According to ωB97M-V//ωB97X-D3(BJ), the gas-phase dissociation LaCp2H → LaCp2 + H (remark: not checked against measurements) has a D_0 of 3.02 eV.
According to B2GP-PLYP-D3(BJ)//ωB97X-D3(BJ), Mn(CF3)(CO)5 → Mn(CF3)(CO)4 + CO (gas phase) (remark: not checked against measurements) has a D_0 of 1.79 eV.
According to PBE0-D3(BJ)//ωB97X-D3(BJ), the gas-phase dissociation NbCl4(NHtBu) → NbCl4 + NHtBu (remark: not checked against measurements) has a D_0 of 2.60 eV.
At the CCSD(T)//ωB97X-D3(BJ) level, GeCl3(O2CH) → GeCl2(O2CH) + Cl (gas phase) (remark: not checked against measurements) shows a D_0 of 3.86 eV.
At the CCSD(T)//ωB97X-D3(BJ) level, the gas-phase dissociation Si(CH2tBu)F3 → Si(CH2tBu)F2 + F (remark: not checked against measurements) shows a D_0 of 7.08 eV.
According to B2GP-PLYP-D3(BJ)//ωB97X-D3(BJ), La(OAc)3 → La(OAc)2 + OAc (gas phase) (remark: not checked against measurements) has a D_0 of 6.02 eV.
According to CCSD(T)//ωB97X-D3(BJ), the gas-phase dissociation Si(NH2)(NMe2)2 → Si(NMe2)2 + NH2 (remark: not checked against measurements) has a D_0 of 2.45 eV.
According to B2GP-PLYP-D3(BJ)//ωB97X-D3(BJ), the gas-phase dissociation YCl2(NMe2) → YCl(NMe2) + Cl (remark: not checked against measurements) has a D_0 of 5.39 eV.
At the r2SCAN-D4//ωB97X-D3(BJ) level, the gas-phase dissociation Mg(OH)(dmap) → Mg(dmap) + OH (dmap: 1-dimethylamino-2-propoxo) (remark: not checked against measurements) shows a D_0 of 4.72 eV.
At the ωB97M-V//ωB97X-D3(BJ) level, the gas-phase dissociation ScCl2(NMe2) → ScCl2 + NMe2 (remark: not checked against measurements; unsure, as CCSD(T) disagrees) shows a D_0 of 3.82 eV.
At the ωB97M-V//ωB97X-D3(BJ) level, the gas-phase dissociation YEt2(OH) → YEt2 + OH (remark: not checked against measurements) shows a D_0 of 5.61 eV.